{"compound": "WP2", "space_group": "Cmc21", "method": "r2SCAN", "density of states N(E) averaged over approximately EF ± 0.2 eV [states/eV per atom]": 0.168, "energy relative to the C2/m phase [meV/atom]": -21.39}
{"compound": "intermetallic CrFeHgZn", "space_group": "P4mm, No. 99", "system": "at 8 GPa", "method": "PBE", "remark": "not the ground state", "density of states N(E) averaged over approximately EF ± 0.2 eV [states/eV per atom]": 0.682, "mean magnitude of the group velocity on the Fermi surface [10⁵ m/s]": 2.516, "spin polarization around the Fermi energy [%]": -49.21, "maximum site-projected spin moment [μB]": 3.511}
{"compound": "HgPtAs2 (mercury platinum arsenide)", "space_group": "R3m, No. 160", "method": "PBEsol", "density of states N(E) averaged over approximately EF ± 0.2 eV [states/eV per atom]": 0.529, "mean magnitude of the group velocity on the Fermi surface [10⁵ m/s]": 6.135}
{"compound": "RhPtO4 (rhodium platinum oxide)", "space_group": "Cmmm, No. 65", "system": "+1.5% uniaxial strain along [010]", "method": "PBEsol", "remark": "doubtful: the average over energy may be far from the value at the Fermi level itself, and can even change the other way", "density of states N(E) averaged over approximately EF ± 0.2 eV [states/eV per atom]": 0.649}
{"compound": "CdMgPt4", "space_group": "P-6", "method": "PW91", "density of states N(E) averaged over approximately EF ± 0.2 eV [states/eV per atom]": 0.465}
{"compound": "τ-MnAl", "space_group": "P4/mmm", "method": "PBEsol", "density of states N(E) averaged over approximately EF ± 0.2 eV [states/eV per atom]": 0.545, "mean magnitude of the group velocity on the Fermi surface [10⁵ m/s]": 4.512, "spin polarization around the Fermi energy [%]": -38.52, "maximum site-projected spin moment [μB]": 2.257, "observed": "MnAl (τ, P4/mmm): ordered moment 1.94 μB (for Mn)"}
{"compound": "MoReS4 (molybdenum rhenium sulfide)", "space_group": "P-6m2, No. 187", "method": "r2SCAN", "density of states N(E) averaged over approximately EF ± 0.2 eV [states/eV per atom]": 0.382, "spin polarization around the Fermi energy [%]": 65.69, "maximum site-projected spin moment [μB]": 0.813}
{"compound": "Fe2PtNi", "space_group": "Pmm2", "method": "r2SCAN", "density of states N(E) averaged over approximately EF ± 0.2 eV [states/eV per atom]": 0.838, "mean magnitude of the group velocity on the Fermi surface [10⁵ m/s]": 3.157, "spin polarization around the Fermi energy [%]": -66.37, "maximum site-projected spin moment [μB]": 3.020}